DFT results

[r2SCAN+U] Cr2NbO24P6V3 (P1): electron effective mass in a direction tilted 4 degrees from the a axis = 38 m0
[DFT-r2SCAN] B6V2W (P6/mmm): C_abs/V of a small sphere in water (400–700 nm) = 17 μm²/μm³, C_abs/V of a small sphere in water (700–1350 nm) = 2.9 μm²/μm³